DFT (r2SCAN) gives an iron substitutional on cobalt (Fe_Co) in Ga5CoY (P4/mmm) (1 in 4) a cell parameter a of 4.183 Å, a c of 6.774 Å, an average distance from the impurity site to the 8 nearest atoms of 2.438 Å and a change in cell volume per atom of 0.223 %.

DFT (r2SCAN) predicts that PdTi2Si2 (C2/m) has a cell parameter a of 9.920 Å, a unit cell dimension b of 3.800 Å and a c of 9.043 Å.

DFT (r2SCAN) predicts that Sc4As3Se (Pm-3m) has a cell parameter a of 5.474 Å.

DFT (r2SCAN) predicts that a tin substitutional on indium (Sn_In) (10-fold site) in In2AgAu6Sb (Cm) (1 in 6) has a cell parameter a of 13.90 Å, a unit cell dimension b of 4.664 Å, a c of 7.856 Å, an average distance from the impurity site to the 10 nearest atoms of 3.059 Å and a change in cell volume per atom of 0.346 %.

DFT (r2SCAN) gives a bismuth substitutional on cadmium (Bi_Cd) in ZrCdRbF7 (Cmcm) (1 in 4) a cell parameter a of 6.867 Å, a unit cell dimension b of 11.19 Å, a c of 8.694 Å, an average distance from the impurity site to the 7 nearest atoms of 2.464 Å and a change in cell volume per atom of 3.522 %.

DFT (r2SCAN) predicts that a sodium substitutional on hafnium (Na_Hf) in ordered Hf0.5Zr0.5V2 (F-43m) (1 in 4) has a cell parameter a of 7.381 Å, an average distance from the impurity site to the 16 nearest atoms of 3.230 Å and a change in cell volume per atom of 3.001 %.

DFT (r2SCAN) gives a sheet of NiCuS4 a cell parameter a of 5.287 Å, a unit cell dimension b of 10.48 Å and a thickness t measured between outermost atomic centres of 2.253 Å.

DFT (r2SCAN) gives a hafnium substitutional on zirconium (Hf_Zr) in Ir3ZrMg2 (P2/m) (1 in 8) a cell parameter a of 4.479 Å, a unit cell dimension b of 6.284 Å, a c of 7.063 Å, an average distance from the impurity site to the 14 nearest atoms of 2.926 Å and a change in cell volume per atom of -0.136 %.

DFT (r2SCAN) gives In4NAs2Sb (Cm) a cell parameter a of 7.251 Å, a unit cell dimension b of 4.181 Å, a c of 14.01 Å, a theoretical density of 5.823 g cm⁻³, an average distance from each atom to its closest neighbor of 2.497 Å and an avg. distance from Sb to its 4 NNs of 2.781 Å.

DFT (r2SCAN) gives TaHfSi (I4/mmm) a cell parameter a of 3.823 Å, a c of 14.54 Å, a theoretical density of 12.11 g cm⁻³, an average distance from each atom to its closest neighbor of 2.726 Å and a shortest interatomic distance d_min of 2.704 Å.

DFT (PBEsol) predicts that BiSnAu (P3m1) has a cell parameter a of 4.222 Å, a c of 5.046 Å, a theoretical density of 11.19 g cm⁻³, an average distance from each atom to its closest neighbor of 2.794 Å and a shortest interatomic distance d_min of 2.757 Å.

DFT (r2SCAN) gives CuAuSn (I4/mmm) a cell parameter a of 4.121 Å and a c of 12.78 Å.